Calculated properties

* α-Al2O3, nickel replacing aluminum (NiAl), spin magnetic moments of 2 and 1 μB in charge states -1 and -2, respectively: DFT-r2SCAN (remark: from an extrapolated curve; such values missed their lab check) relaxation energy (charge -2, from the geometry of charge -1) 1.32 eV, Huang Rhys factor (charge -2, from the geometry of charge -1) 31
* monoclinic HfO2 [P21/c], pair made of the hydrogen interstitial and niobium replacing hafnium (H_i–Nb_Hf), μ_tot(q = -1) = 1 μB, μ_tot(q = -2) = 2 μB, q = -1 in a metastable atomic configuration: HISS (remark: the pair isn't bound at some charges; such values missed their lab check) relaxation energy (charge -1, from the geometry of charge -2) 1.06 eV, Huang Rhys factor (charge -1, from the geometry of charge -2) 18, effective phonon energy (charge -1, along the -1/-2 configuration coordinate) 53 meV, relaxation energy (charge -2, from the geometry of charge -1) 1.06 eV, Huang Rhys factor (charge -2, from the geometry of charge -1) 19, effective phonon energy (charge -2, along the -1/-2 configuration coordinate) 50 meV
* diamond cubic Si [Fd-3m], pair made of a native silicon interstitial and germanium on a lattice site (Si_i–Ge_Si), μ_tot(q = +1) = 1 μB, μ_tot(q = 0) = 0 μB, q = 0 in a metastable atomic configuration: DFT-HSE06 (remark: one charge is never the lowest (negative U); it has rearranged away from the named sites; such values missed their lab check) relaxation energy (charge +1, from the geometry of charge 0) 0.34 eV, relaxation energy (charge 0, from the geometry of charge +1) 0.21 eV
* α-quartz SiO2, pair made of phosphorus replacing silicon and magnesium replacing silicon (PSi–MgSi), spin magnetic moments of 1 and 0 μB in charge states -2 and -3, respectively: DD-r2SCAN (remark: one charge is never the lowest (negative U); the pair isn't bound at some charges; an unsure charge correction; such values missed their lab check) relaxation energy (charge -2, from the geometry of charge -3) 3.13 eV, relaxation energy (charge -3, from the geometry of charge -2) 3.03 eV
* w-AlN, pair made of the hydrogen interstitial and calcium replacing aluminum (H_i–Ca_Al), spin magnetic moments of 1 and 0 μB in charge states +1 and 0, respectively: HISS (remark: such values missed their lab check) relaxation energy (charge +1, from the geometry of charge 0) 0.91 eV, Huang Rhys factor (charge +1, from the geometry of charge 0) 15, effective phonon energy (charge +1, along the +1/0 configuration coordinate) 52 meV, relaxation energy (charge 0, from the geometry of charge +1) 0.95 eV, Huang Rhys factor (charge 0, from the geometry of charge +1) 15, effective phonon energy (charge 0, along the +1/0 configuration coordinate) 55 meV
* β-Ga2O3 [C2/m], Se on O's site, on the O site with 4 Ga neighbours at a mean 2.01 Å, net spin 0 μB at charge +4 and 1 μB at charge +3, in a metastable form at charge +3: DFT-HSE06 (remark: it has rearranged away from the named sites; one charge is never the lowest (negative U); an unsure charge correction; such values missed their lab check) relaxation energy (charge +4, from the geometry of charge +3) 2.04 eV, Huang Rhys factor (charge +4, from the geometry of charge +3) 57, effective phonon energy (charge +4, along the +4/+3 configuration coordinate) 32 meV, effective phonon energy (charge +3, along the +4/+3 configuration coordinate) 37 meV
* wurtzite GaN [P63mc], pair made of a gallium-site vacancy and magnesium replacing gallium (VGa–MgGa), μ_tot(q = 0) = 0 μB, μ_tot(q = -1) = 1 μB, q = -1 in a metastable atomic configuration: DFT-r2SCAN (remark: the spin is unsure; a lower electronic state was found; such values missed their lab check) relaxation energy (charge 0, from the geometry of charge -1) 0.80 eV, Huang Rhys factor (charge 0, from the geometry of charge -1) 18, effective phonon energy (charge 0, along the 0/-1 configuration coordinate) 39 meV, relaxation energy (charge -1, from the geometry of charge 0) 0.92 eV, Huang Rhys factor (charge -1, from the geometry of charge 0) 24, effective phonon energy (charge -1, along the 0/-1 configuration coordinate) 35 meV
* zinc-blende GaAs [F-43m], Cl on As's site, net spin 1 μB at charge +1 and 0 μB at charge 0: DD-r2SCAN (remark: one charge is never the lowest (negative U); such values missed their lab check) relaxation energy (charge 0, from the geometry of charge +1) 0.65 eV
* 4H-SiC [P63mc], pair made of titanium replacing silicon and beryllium replacing silicon (TiSi–BeSi), hk configuration on Si sites, total magnetic moment 2 μ_B for q = 0 and 1 μ_B for q = -1: DFT-r2SCAN (remark: the spin is unsure; from an extrapolated curve; such values missed their lab check) relaxation energy (charge 0, from the geometry of charge -1) 0.22 eV, Huang Rhys factor (charge 0, from the geometry of charge -1) 4.1
* zincblende Ge0.5Si0.5, manganese replacing silicon (MnSi): DD-RSH-CAM (remark: may be too deep; unreliable, as a larger cell changes the relaxation energy greatly; this method missed its lab check on levels) relaxation energy (electron capture at charge 0) 0.11 eV
* zinc-blende GaP [F-43m], Ir on Ga's site, net spin 0 μB at charge 0 and 1 μB at charge -1, in a metastable form at charge -1: HISS (remark: the spin is unsure; such values missed their lab check) relaxation energy (charge 0, from the geometry of charge -1) 0.18 eV, Huang Rhys factor (charge 0, from the geometry of charge -1) 8.5, effective phonon energy (charge 0, along the 0/-1 configuration coordinate) 20 meV, relaxation energy (charge -1, from the geometry of charge 0) 0.18 eV, Huang Rhys factor (charge -1, from the geometry of charge 0) 8.2, effective phonon energy (charge -1, along the 0/-1 configuration coordinate) 20 meV
* CaF2 [Fm-3m], calcium-site vacancy (VCa), spin magnetic moments of 1 and 0 μB in charge states +1 and 0, respectively: DFT-HSE06 (remark: such values missed their lab check) relaxation energy (charge 0, from the geometry of charge +1) 3.61 eV
* rutile TiO2 [P42/mnm], ruthenium replacing titanium (RuTi), spin magnetic moments of 2 and 3 μB in charge states +2 and +1, respectively: DFT-HSE06 (remark: depends on the cell's size; such values missed their lab check) relaxation energy (charge +2, from the geometry of charge +1) 0.73 eV, Huang Rhys factor (charge +2, from the geometry of charge +1) 20, effective phonon energy (charge +2, along the +2/+1 configuration coordinate) 28 meV, relaxation energy (charge +1, from the geometry of charge +2) 0.97 eV, Huang Rhys factor (charge +1, from the geometry of charge +2) 27, effective phonon energy (charge +1, along the +2/+1 configuration coordinate) 29 meV
* MgO [Fm-3m], carbon replacing oxygen (CO), spin magnetic moments of 1 and 0 μB in charge states -1 and -2, respectively: HISS (remark: such values missed their lab check) relaxation energy (charge -1, from the geometry of charge -2) 1.21 eV, Huang Rhys factor (charge -1, from the geometry of charge -2) 17, effective phonon energy (charge -1, along the -1/-2 configuration coordinate) 66 meV, relaxation energy (charge -2, from the geometry of charge -1) 1.21 eV, Huang Rhys factor (charge -2, from the geometry of charge -1) 17, effective phonon energy (charge -2, along the -1/-2 configuration coordinate) 67 meV
* bixbyite In2O3, selenium replacing oxygen (SeO), spin magnetic moments of 0 and 1 μB in charge states +2 and +1, respectively: DFT-HSE06 (remark: one charge is never the lowest (negative U); such values missed their lab check) relaxation energy (charge +2, from the geometry of charge +1) 1.83 eV, Huang Rhys factor (charge +2, from the geometry of charge +1) 51, effective phonon energy (charge +2, along the +2/+1 configuration coordinate) 33 meV, effective phonon energy (charge +1, along the +2/+1 configuration coordinate) 21 meV
* ordered Hf0.5Zr0.5O2 [Pc], pair made of the hydrogen interstitial and carbon replacing oxygen (H_i–C_O), O site, CN = 2 Hf + 2 Zr, ⟨d⟩ = 2.19 Å, M = 1 μB (q = 0) and 0 μB (q = -1), metastable geometry for q = 0: DFT-HSE06 (remark: one charge is never the lowest (negative U); such values missed their lab check) relaxation energy (charge 0, from the geometry of charge -1) 1.03 eV, Huang Rhys factor (charge 0, from the geometry of charge -1) 29, effective phonon energy (charge 0, along the 0/-1 configuration coordinate) 29 meV, relaxation energy (charge -1, from the geometry of charge 0) 1.10 eV, Huang Rhys factor (charge -1, from the geometry of charge 0) 30, effective phonon energy (charge -1, along the 0/-1 configuration coordinate) 31 meV